DFT results

CdZn2In2O6 (space group No. 160)
functional: r2SCANh
calculated smallest direct gap: 1.765 eV

Ti6Fe4ZnIn (space group I4/mmm)
functional: DFT-PBEsol
volume: 13.9 Å³ per atom

RuRh2Pd (space group No. 123)
functional: mBEEF
volume: 13.7 Å³ per atom

Ir2In3 (space group P-3m1)
functional: MACE-MPA-0 (machine-learned potential)
volume: 20.0 Å³ per atom

TiMoN (space group No. 129)
functional: DFT-PBEsol
remark: without LO-TO splitting
highest zone-center phonon frequency: 634 cm⁻¹

Ta2Ti5 (space group No. 139)
functional: PET-OMAD-S (machine-learned potential)
remark: without LO-TO splitting
highest zone-center phonon frequency: 240 cm⁻¹

RbBa2TaO5 (space group No. 71), -0.8% biaxial strain in the (010) plane
functional: DFT (r2SCAN)
lattice constant a: 4.027 Å
lattice constant b: 6.571 Å
lattice constant c: 11.98 Å
density: 6.505 g/cm³
mean distance to the nearest neighbour: 2.270 Å
shortest distance from Ba to its first shell of neighbours: 2.633 Å

Ti6Si2As (space group No. 189)
functional: DFT (r2SCAN)
density: 4.902 g/cm³
mean distance to the nearest neighbour: 2.586 Å
lattice constant a: 6.850 Å
lattice constant c: 3.487 Å
mean distance from the Si site to its 9 nearest neighbours: 2.663 Å

Rb2K2Na4Se3S (space group No. 107)
functional: DFT (r2SCAN)
mean electron effective mass: 0.28 electron masses

Ba2SrB2O6 (space group No. 166)
functional: DFT-PBEsol
remark: doubtful
hole mass (harmonic mean over directions): 1.656 m_e

V3CuN (space group No. 221)
functional: PET-OMat-S (machine-learned potential)
bulk modulus: 211 GPa

Pt3Te2 (space group No. 155)
functional: DFT (r2SCAN)
resistivity at 300 K: 21.3 μΩ cm